trigonal NaSbTeO6 (P321) / r2SCAN+rVV10 / atomic volume 12 Å³ per atom
monoclinic K2ZrSb2Se6 (C2/m) / r2SCAN+rVV10 / atomic volume 30 Å³ per atom
BiB2S4 (P4/nnc) / r2SCAN / atomic volume 20 Å³ per atom
monoclinic Li5SiSb4 (C2/m) / r2SCAN / atomic volume 20 Å³ per atom
tetragonal BiInS2 (I-42d) / r2SCAN+rVV10 / atomic volume 30 Å³ per atom
orthorhombic CuNi3O4 (Cmmm) / r2SCAN+U / atomic volume 9 Å³ per atom
K4ZnSeS2 (P-1) / HSE06 / atomic volume 29 Å³ per atom
tetragonal LiAl5S8 (P-4) / r2SCAN / atomic volume 21 Å³ per atom
orthorhombic GdTiTaO6 (gadolinium titanium tantalate) (Pna21) / r2SCAN+U / atomic volume 12 Å³ per atom
trigonal Pd2HfS6 (P3m1) / r2SCAN+rVV10 / atomic volume 20 Å³ per atom
cubic Zr3S4 (Pm-3m) / r2SCAN / atomic volume 20 Å³ per atom
Dy6WO12 (R-3) / r2SCAN / atomic volume 13 Å³ per atom